Compound	Space group	System	Functional	Result
In₂Al₂SbAs₃	P-4m2	-1.5% uniaxial strain along [001]	LDA	calculated E_gap 0.42 eV
Pd₃In	Pmm2	-	PBEsol	mean atomic volume 15.8 Å³ per atom